DFT results

An isolated [0001] nanowire with a diameter of 0.65 nm, made of tantalum nitride Ta₂N (P3̄m1, #164) (12 atoms per repeat, as Ta8N4) was studied in PBEsol on rescaled r²SCAN geometries (remark: not checked against measurements), where its excess energy with respect to bulk at 0 K equals 1.612 eV atom⁻¹ and its surface excess energy based on nominal area at 0 K equals 3.15 J/m².

Within PBEsol on rescaled r²SCAN geometries, a free-standing 0.98 nm diameter [0001] nanowire of Al3Ir (P63/mmc) (38 atoms per repeat, as Al28Ir10) (remark: not checked against measurements; partly reconstructed from the ideal cut; run without spin, though it may be magnetic) is found to have an E − E_bulk per atom (0 K, μ of excess atoms set to that of metallic Ir) of 0.638 eV atom⁻¹ and a surface energy per nominal area at 0 K (excess atoms referenced to Ir metal) of 1.63 J/m².

Within RPBE on rescaled r²SCAN geometries, a free-standing 1.1 nm thick (0001) film of NbSi2 (P6222) (5 atomic layers) (remark: not checked against measurements) is found to have an excess energy with respect to bulk at 0 K of 0.358 eV atom⁻¹ and a surface excess energy based on nominal area at 0 K of 2.12 J/m².

An isolated [001] nanowire with a diameter of 0.49 nm, made of tantalum silicide Ta₂Si (I4/mcm, #140) (6 atoms per repeat, as Ta4Si2) was studied in RPBE on rescaled r²SCAN geometries (remark: not checked against measurements; run without spin, though it may be magnetic), where its excess energy with respect to bulk at 0 K equals 2.237 eV atom⁻¹ and its surface excess energy based on nominal area at 0 K equals 2.70 J/m².

Within r2SCAN, a substrate-free layer, 1.18 nm thick, parallel to the (001) plane of tungsten nitride W₂N (I4₁/amd, #141) (18 atomic layers, both faces W-terminated and cut 0.14 Å above the next N layer) (remark: not checked against measurements) is found to have an excess energy with respect to bulk at 0 K of 0.287 eV atom⁻¹ and a surface excess energy based on nominal area at 0 K of 2.24 J/m².